Compound  Symmetry  Case  Functional  Remark  Result
LaPdInGa2  Imm2  -  GAM  -  electronic DOS in a window of about ±0.2 eV centered on the Fermi energy 0.504 states/eV per atom
MgSc3Au2  P4/mmm  -  r²SCAN  -  mean atomic volume 21 A^3/atom
TaPd2Au  I4/mmm  -  PBEsol+DMFT  -  largest persistent d-electron local moment in the paramagnet 0.016 μ_B; instantaneous d-shell moment (maximum over sites) 0.771 μ_B; quasiparticle mass enhancement 1.010
YRh2B2C  I4/mmm  under 20 GPa  LDA  -  mean atomic volume 11 A^3/atom
CdMgSTe  I-4m2  -  MS2  doubtful: the average over energy may be far from the value at the Fermi level itself, and can even change the other way  electronic DOS in a window of about ±0.2 eV centered on the Fermi energy 0.074 states/eV per atom
L12 PtNi3  Pm-3m  -1.5% [110] uniaxial strain  optPBE-vdW  -  electronic DOS in a window of about ±0.2 eV centered on the Fermi energy 1.670 states/eV per atom; mean Fermi speed 2.443 10⁵ m/s; spin polarization near the Fermi level -65.06 %; largest single-site spin moment (m_max) 0.695 μ_B; E(ε) − E(0) 2.274 meV per atom; uniaxial stress (+ tensile, − compressive) -3.929 GPa
Cu4MnSi2S7  C2  -  TASK  -  conduction-band effective mass 1.26 m₀
TiCu3  Pm-3m  -  EAM (force field)  -  bulk modulus B 74 GPa
TaZnCd2In3  C2/m  same cell size and shape as VZnCd2In3  PBEsol  -  electronic DOS in a window of about ±0.2 eV centered on the Fermi energy 0.240 states/eV per atom
Sr2SnTe3  P-3m1  -  GW (G₀W₀@r2SCAN)  -  calculated min. direct gap 2.138 eV
RuIrO4  Pmn21  +2.4% biaxial strain in the (001) plane  PBEsol  -  E(ε) − E(0) 11.82 meV per atom; mean in-plane stress (negative in compression) 7.730 GPa
Ba4NiBiO8  Cmmm  +1.5% uniaxial strain along [001]  PBEsol  -  electronic DOS in a window of about ±0.4 eV centered on the Fermi energy 0.259 states/eV per atom; E(ε) − E(0) 1.505 meV per atom; uniaxial stress (+ tensile, − compressive) 2.181 GPa
Ni3ZnO7  R-3  -  DD-RSH-CAM  -  calculated min. direct gap 3.101 eV
Ti6Co5Fe  Immm  -  MACE-MPA-0 (machine-learned potential)  -  bulk modulus B 161 GPa
Zr3GaN  Cmcm  +2% [001] uniaxial strain  PET-OMAD-S (machine-learned potential)  -  mean atomic volume 17 A^3/atom
wolframite-type NiMoO4  P2/c  +1.6% uniaxial strain along [010]  TASK  -  magnetization M 0.3 μB/atom
cobalt phosphoselenide  P2_1/c  (100)-plane biaxial strain: -1.2%  HSE06  -  mean atomic volume 14 A^3/atom
BaHSI  P6_3mc  -  PBEsol  -  conduction-band effective mass 0.72 m₀
Cs3TeO3F3  R3  -  PBEsol  -  εs 9
L21 VFe2Al  -  (001)-plane biaxial strain: +0.5%  AM05  -  electronic DOS in a window of about ±0.2 eV centered on the Fermi energy 0.119 states/eV per atom
URhGa5  P4/mmm  -  r²SCAN  -  mean atomic volume 18 A^3/atom
MnTe2  P63mc  -  TPSS  -  calculated energy gap 0.0 eV
C10H10O4Te2  P-1  under 1 GPa  SG4  -  directionally averaged hole effective mass (harmonic mean) 1.114 m₀
HfMo3V2N6  P3m1  -  SG4  -  electronic DOS in a window of about ±0.4 eV centered on the Fermi energy 0.446 states/eV per atom